First-principles data

Tl$_{6}$UO$_{12}$ (space group R$\bar{3}$) was studied in r2SCAN meta-GGA, where its density equals 10.18 g/cm^3, its decomposition energy (negative if stable) equals 4 meV atom⁻¹ and its atomization energy per atom equals 4.03 eV atom⁻¹.

Within r2SCAN meta-GGA, Mg$_{6}$SbPN$_{2}$ (space group I$\bar{4}$2m) is found to have an electronic part of the relative permittivity (ε$_{el}$) of 8.87, a lowest optical phonon frequency ω$_{opt}$(Γ) of 29 1/cm, a maximum zone-center phonon frequency with LO-TO splitting of 583 1/cm and an average frequency ω$_{avg}$ of the polar lattice vibrations of 41 1/cm.

Within r2SCAN meta-GGA, SrMg$_{2}$Ge$_{2}$O$_{7}$ (space group C2/c) (nonmagnetic calculation) is found to have a heat of formation of -2.50 eV atom⁻¹.

Within HSE06 hybrid DFT, LiSbS$_{2}$ (space group Cc) is found to have a calculated band gap of 0.42 eV.

Within r2SCAN meta-GGA, LaCu3Ga2 (space group Cmmm) is found to have a heat of formation of -0.40 eV atom⁻¹.

Within r2SCAN meta-GGA, K$_{2}$Be$_{3}$SiAs$_{4}$ (space group C222) (remark: without LO-TO splitting) is found to have a maximum zone-center phonon frequency (no LO-TO splitting) of 531 1/cm.

CaRh$_{6}$P$_{4}$ (space group P$\bar{6}$m2) was studied in isotropic Eliashberg theory in PBEsol, where its T$_{c}$ (isotropic Migdal–Eliashberg) equals 2.2 K.

Within HSE06+D3, B$_{3}$N$_{3}$H$_{2}$ (space group Pm) is found to have a heat of formation of -0.94 eV atom⁻¹.

CsClF (space group I4/mmm) was studied in r²SCAN+rVV10, where its density equals 3.73 g/cm^3, its decomposition energy (negative if stable) equals -7 meV atom⁻¹ and its atomization energy per atom equals 3.07 eV atom⁻¹.

AuIr$_{2}$S$_{4}$ (space group P2/m) was studied in r2SCAN meta-GGA, where its heat of formation equals -0.35 eV atom⁻¹.

Within r2SCAN meta-GGA, orthorhombic perovskite TmRhO$_{3}$ (remark: 4f moments left out) is found to have a magnetic moment of 0.00 μ_B/atom.

Te6O11Cl2 (space group Cmcm) was studied in r²SCAN+rVV10, where its density equals 5.52 g/cm^3, its decomposition energy (negative if stable) equals -27 meV atom⁻¹ and its atomization energy per atom equals 3.68 eV atom⁻¹. In the lab, it shows a density of 5.52 g/cm³ (X-ray density).